Simulation summary

Within r2SCAN+rVV10, Rb<sub>2</sub>KLiTe<sub>2</sub> [No. 72] is found to have a ΔE(VB1–VB2) of 0.00 eV.

Within DFT (r2SCAN), Li2Ba2TcO6 [R-3m] is found to have a formation energy from the elements of -2.31 eV atom⁻¹.